Calculated properties

gas-phase dissociation BF3(PMe3)⁺ (in loosely held pieces) → BF3 + PMe3⁺ by ωB97M-V//ωB97X-D3(BJ) (remark: not checked against measurements) -> dissociation energy at 0 K 0.13 eV
amorphous HfO₂ with 6.7 F/nm², ligand transfer F* + BCl3 → Cl* + BFCl2, which hands Cl to a top Hf atom (originally bonded to 5 F and 1 O), cell area 1.19 nm² by rev-vdW-DF2//r2SCAN+rVV10 (remark: not checked against measurements; one patch of a glass that a learned potential made; the surface is metastable, as it has a lower form) -> adsorption energy before reaction (negative if bound) -1.06 eV, reaction energy (from the separated reactants to the separated products) -0.29 eV, reaction energy (from the separated reactants to the adsorbed products, before desorption) -0.56 eV, desorption energy of the gaseous product 0.26 eV
interstitial carbon near the 4H-SiC(112̄0)/SiO₂ interface, 6.4 Å into the 4H-SiC from interface 1, bonded to 1 C + 2 Si at charge +2, bonded to 1 C + 3 Si at charge -2, Fermi level at the VBM of 4H-SiC, against graphite by hybrid DFT (HSE06) (remark: one site in one model; not checked against measurements) -> formation energy (charge +2) 4.08 eV, formation energy (charge +1) 4.97 eV, formation energy (charge 0) 6.58 eV, formation energy (charge -1) 8.98 eV, formation energy (charge -2) 11.76 eV
ScAl₇N₈ (space group Cm), B_{N} center, ordered compound, not a random alloy, Wyckoff site 2a, 4 × Al at d_avg = 1.94 Å by hybrid DFT (HSE06) (remark: the host's gap may be too narrow) -> transition level above valence band (+4/+1) 1.69 eV, transition level below conduction band (+4/+1) 3.69 eV, transition level above valence band (+1/0) 1.99 eV, transition level below conduction band (+1/0) 3.38 eV, transition level above valence band (0/-1) 2.67 eV, transition level below conduction band (0/-1) 2.70 eV
gaseous GaMe(PH3), name: methyl(phosphine)gallium by ωB97X-D3(BJ) -> Hirshfeld charge on the Ga atom 0.13 e, Hirshfeld charge on the methyl ligand -0.26 e, Hirshfeld charge on the phosphine ligand 0.12 e
aqueous [WO2(C6H5O7)(OH)]²⁻, distorted octahedral, singlet, ligand bound by 1 alcohol O and 2 carboxyl O, protonated at carboxyl O; ligand, in any protonation state: citrate by B3LYP-D4/C-PCM with no outer waters -> highest harmonic wavenumber 3779 cm-1
bare Rh(111), H2 adsorbed, 0.99 nm² cell by transition-state theory on optB88-vdW//r2SCAN+rVV10 (remark: not checked against measurements; its electronic state is in doubt; r2SCAN+rVV10's magnetism here may be an artefact; the adsorbed molecule has a nearly broken bond) -> Arrhenius activation energy of molecular desorption (250 °C) 0.32 eV, log10 of the rate constant of molecular desorption in s⁻¹ (150 °C) 10.2, log10 of the rate constant of molecular desorption in s⁻¹ (250 °C) 11.0, log10 of the rate constant of molecular desorption in s⁻¹ (350 °C) 11.5, log10 of the rate constant of molecular desorption in s⁻¹ (450 °C) 11.8
alpha-quartz silicon dioxide, Kᵢ center, spin magnetic moments of 1 and 0 μB in charge states 0 and -1, respectively, metastable in charge state 0 by HISS (remark: one charge is never the lowest (negative U); this method missed its lab check) -> transition level above valence band (0/-1) 6.30 eV, transition level below conduction band (0/-1) 2.67 eV
clean Ge(001)-(2×1), reaction SiCl2(g) → SiCl2* (addition to dangling bonds; the Si atom bridges the two sites) at the two atoms of one dimer (bare Ge and bare Ge), surface supercell of 2.56 nm² by r2SCAN+rVV10 (remark: one of the step's bonds has already formed) -> zero-point correction to the adsorption energy before reaction 0.04 eV
gas-phase reaction SiCl3(OiPr) → SiCl2(OiPr) + Cl by a collision-limit estimate on ωB97M(2)//PBE0-D3(BJ) (remark: not checked against measurements) -> log10 of an upper bound on the high-pressure rate constant in s⁻¹ (200 °C) -34.5, log10 of an upper bound on the high-pressure rate constant in s⁻¹ (300 °C) -25.4, log10 of an upper bound on the high-pressure rate constant in s⁻¹ (400 °C) -19.1
electron-impact cracking of Hf(O)H gas to HfO⁺ + H + 2e⁻ by PBE0-D3(BJ)//ωB97X-D3(BJ) (remark: not checked against measurements) -> thermochemical threshold energy at 0 K 10.06 eV
AlN(101̄0) surface carrying 8.6 adsorbed chlorine atoms per nm², with no adsorbates beforehand, cell area 0.93 nm² by r2SCAN+rVV10 (remark: a rebuilt layer, which a real surface needn't reach) -> number of broken back bonds in the cell 4
an extra Al atom in amorphous Y2O3, mean over cells' lowest sites by DD-PBE0 on r2SCAN geometries (remark: not checked against measurements; a learned potential made the glass; charge or spin leaves the guest in some cells; a charge between them is left out, as it didn't stay on the guest) -> transition level above valence band (+3/+1) 4.57 eV
O-precovered Ru(0001) (0.25 ML, hcp sites, 2×2), surface Ru atom (bonded to 9 Ru, and to O and C of the adsorbate; 1.2 Å below the adsorbate-free surface's top heavy atom; one of 2 alike) beside reacted W(CO)6 (split into C5O5W (on Ru) and CO (on Ru)), coverage = 0.99/nm2 by r2SCAN on r2SCAN+rVV10 geometries (remark: other products may be lower) -> Bader charge of Ru (ground state) 0.19 e, Bader charge of Ru (with the core hole, counting its charge) -0.13 e
InP(001)-(2×2), H-covered, reaction In(CH3)3(g) + H* → In(CH3)2* + CH4(g) (exchange with a surface group; the molecule's C atom bonds to the surface group's H atom, and the rest of the molecule stays on the surface) at a surface P atom, one H adsorbed on each dimer, 1.39 nm² slab cell by rev-vdW-DF2//r2SCAN+rVV10 (remark: not checked against measurements; includes a rearrangement after desorption) -> desorption energy of the gaseous product -0.38 eV
interstitial H in amorphous In-Ga-Zn oxide (In:Ga:Zn = 3:1:1), mean over sites by HSE06 (relaxed in HSE06) (remark: a learned potential made the glass; not checked against measurements; in r2SCAN it would probably ionise first at some sites) -> lowest single-hop barrier (charge -1, H moves among the metals) 0.75 eV
4H-SiC (P63mc) with Ga on 0.781% of the Si sites (3.8×10²⁰ cm⁻³), periodic array of neutral dopants, site beside 4 C (hexagonal), at the undoped r2SCAN lattice, a competing form, moved to the site beside 4 C (quasi-cubic), site symmetry 3m by DFT (r2SCAN) (remark: not checked against measurements) -> energy relative to the preferred form with site symmetry 3m 0.05 eV, mean nearest-neighbor distance of Ga 1.998 Å, shortest nearest-neighbor distance of Ga 1.986 Å, longest nearest-neighbor distance of Ga 2.002 Å, displacement of Ga from the lattice site 0.02 Å
Gd-doped rocksalt AlN with 8.33% of the cation sites substituted, σ = 0, single SQS configuration, Al₄₄Gd₄N₄₈ by DFT (r2SCAN) (remark: not checked against measurements) -> lattice constant a 4.154 Å
gaseous NiS⁺, quartet, cation of: nickel monosulfide by ωB97X-D3(BJ) -> Ni-S distance 2.082 Å
nitrogen incorporated in place of oxygen in an amorphous In-Ga-O network (In-to-Ga ratio of 1 to 5), O site initially coordinated by four Ga (1.89, 1.93, 2.06, 2.28 Å), Fermi level at the CBM, chemical potentials from ½N₂ and ½O₂ by hybrid DFT (HSE06) (remark: a learned potential made the glass; not checked against measurements, and a related check on crystals missed; a single hole may be bound too weakly; one site in one model) -> formation energy (charge 0) 5.05 eV
gaseous SiBr(NMe2)3⁺, doublet, cation of: bromotris(dimethylamino)silane by ωB97X-D3(BJ) -> Si-Br distance 2.179 Å, shortest Si-N distance (center to ligand) 1.672 Å, longest Si-N distance (center to ligand) 1.744 Å, smallest Br-Si-N angle 110 degrees, largest Br-Si-N angle 116 degrees, smallest N-Si-N angle 96 degrees
bare (111) surface of cubic bixbyite In₂O₃, surface O atom (bonded to 3 In; level with the surface's top heavy atom; one of 3 alike) by r2SCAN ΔSCF on r2SCAN+rVV10 geometries -> core-level O 1s binding energy (from the vacuum level, calibrated to one measured line) 534.11 eV, core-level O 1s binding-energy shift (relative to the substrate's own line) -0.83 eV, initial-state part of the O 1s shift (relative to the substrate's own line) -0.90 eV, final-state (screening) part of the O 1s shift (relative to the substrate's own line) 0.07 eV
cubic strontium titanium oxide (space group Pm3̄m), Ta_{Ti} center by DD-RSH-CAM -> distance from the Ta atom to its nearest neighbour, O (charge +1) 1.96 Å, displacement of the Ta atom from the lattice site (charge +1) 0.00 Å
Mg:Hf₀.₅Zr₀.₅O₂ in the non-polar Pbcn phase, with Mg on 3.12% of cation sites and compensating V_O on 1.56% of O sites, σ = 0, single SQS configuration, Zr₁₆Hf₁₅MgO₆₃ by r2SCAN+rVV10 (remark: not checked against measurements) -> energy relative to the polar Pca21 phase 100.7 meV per formula unit
gas-phase reaction NbHF4 → NbF3 + HF by ωB97M(2)//PBE0-D3(BJ) (remark: not checked against measurements; a ground state's spin is unsure) -> reaction enthalpy at 298 K 222.2 kJ/mol
WSi2 (space group I4/mmm), C11b structure, under a constant hydrostatic tension of 2 GPa, in tension along [001], other stresses relaxed, stress and strain counted from the hydrostatic state by DFT-PBEsol (remark: not checked against measurements; in r2SCAN an instability sets in before the peak) -> ideal tensile strength (first peak of the true stress) 35.4 GPa, engineering tensile strain at the peak stress 17.5 %
CF₂ on the wurtzite ZnO (101̄0) surface, bare, not dissociated, surface concentration 0.75E14 cm-2 by r2SCAN+rVV10 (remark: a bond of the surface opens) -> deformation energy of the surface 1.88 eV, deformation energy of the adsorbate 0.19 eV, interaction energy of the deformed adsorbate and surface -4.46 eV, nonlocal dispersion term of the adsorption energy -0.17 eV, zero-point energy change on adsorption 0.11 eV, highest harmonic wavenumber of the adsorbate 1052 cm-1
clean Ge(001)-(2×1), reaction Sb (second layer) + Ge (top layer) → Sb (top layer) + Ge (second layer) (direct exchange between the top two layers; the two bonded atoms swap places directly, with no adatom or vacancy to help), surface supercell of 2.56 nm² by rev-vdW-DF2//r2SCAN+rVV10 (remark: not checked against measurements; a bare dimer is flat rather than buckled in some state; the reference surface relaxed to a lower form) -> activation barrier 0.85 eV, reverse barrier 1.36 eV, overall barrier (largest rise from any state to a later one) 0.94 eV
gaseous Hf(O)H, name: hydridooxohafnium by ωB97X-D3(BJ) -> harmonic wavenumber (mode 1 of 3 in ascending order) 519 cm-1, harmonic wavenumber (mode 2 of 3 in ascending order) 976 cm-1, harmonic wavenumber (mode 3 of 3 in ascending order) 1685 cm-1
wurtzite CoO(0001) with 5.7 bridging OH per nm² (a model of native cobalt oxide), reaction BuPO3H2 → O2P(OH)Bu* + H* (by O-H scission; BuPO3H2 = butylphosphonic acid), in-plane cell area 1.40 nm², pressure of the gas 10 Pa by transition-state theory on HSE06-D3(BJ)//r2SCAN+rVV10 (remark: r2SCAN+rVV10 missed its lab check on sticking probabilities; an upper limit; no saddle was found) -> log10 of the reaction probability per collision (250 °C) 0.0
3C-carborundum, vanadium dopant on a C site, dopant-favourable growth limit, (Δμ_V, Δμ_C) = (-1.01, -0.4) eV with respect to the elements by r2SCAN with HSE06 band edges (remark: not checked against measurements) -> formation energy with Fermi level at valence band top (charge +2) 4.34 eV, formation energy with Fermi level at valence band top (charge +1) 5.67 eV, formation energy with Fermi level at valence band top (charge 0) 7.54 eV, formation energy with Fermi level at valence band top (charge -1) 10.15 eV, formation energy with Fermi level in mid gap 6.57 eV
originally bare (0001) face of alpha-Al₂O₃ after uptake of 2.9 HCl molecules per square nanometer, cell area 1.37 nm² by HSE06//r2SCAN+rVV10 -> shift of the vacuum level from the unmodified surface (against the potential deep in the slab) 2.09 eV